With DD-PBE0 on HSE06 geometries, we obtain for Ga on Al's site next to a vacancy of Al in wurtzite AlN in P63mc (charge -2, spin 1/2, about Cs symmetry, nucleus: Al with 4 N at 1.80 to 1.93 Å, 3.8 Å from the atom with the most spin, mean of 2 alike) an aluminum-27 nuclear quadrupole coupling eQV_zz/h of -8.87 MHz and an atomic spin population (Voronoi partitioning) of 0.000 electrons. Calculations on a zinc interstitial in cubic diamond (carbon) with DD-RSH-CAM (remark: a lower state may be missing; a further charge may be stable; this method missed its lab check) yield a maximum stable charge state, q_max of 2 e and a lowest stable charge state q of -2 e. Calculations on F on O's site in amorphous In-Ga-Zn oxide (In:Ga:Zn = 10:1:1) (at an O site originally bonded to In at 2.09 Å, In at 2.15 Å, In at 2.18 Å) with HISS (remark: a learned potential made the glass; not checked against measurements; one site in one model) yield a Fermi level, counted upwards from the conduction band minimum, at which the ion takes two electrons and parts into a neutral O vacancy and a distant ion (charge +1) of 0.69 eV. With LAK on r²SCAN geometries, we obtain for an O atom (bonded to 3 Ga; 3.04 Å from the defect) at an O vacancy (charge 0; the missing O was bonded to 3 Ga; nearest metals Ga at 1.4 Å, Ga at 1.5 Å, Ga at 2.3 Å, Ga at 3.3 Å and Ga at 3.3 Å) in a-Ga2O3 (remark: such values missed their lab check; a learned potential made the glass) a ¹⁷O quadrupolar coupling constant C_Q of 5.18 MHz.